First-principles data

We ran r2SCAN on tetragonal Nb4Ir5Al in P4/mmm, no. 123 and found that its imaginary part of the interband dielectric function at 0.5 eV is 56, its imaginary part of the interband dielectric function at 0.75 eV is 31, its imaginary part of the interband dielectric function at 1 eV is 14, its imaginary part of the interband dielectric function at 1.25 eV is 8.0, its imaginary part of the interband dielectric function at 1.5 eV is 9.2 and its imaginary part of the interband dielectric function at 2 eV is 23.

We ran r2SCAN on orthorhombic Sc2Zn3Ga4 in Cmce, no. 64 and found that its imaginary part of the interband dielectric function at 3 eV is 18 and its imaginary part of the interband dielectric function at 5 eV is 8.7.

We ran r2SCAN on rhombohedral PdPt2Ga2 in R-3m, no. 166 and found that its imaginary part of the interband dielectric function at 3 eV is 11 and its imaginary part of the interband dielectric function at 5 eV is 8.7.

We ran r2SCAN on tetragonal Ti2MoSn in P4/mmm, no. 123 and found that its imaginary part of the interband dielectric function at 3 eV is 20 and its imaginary part of the interband dielectric function at 5 eV is 10.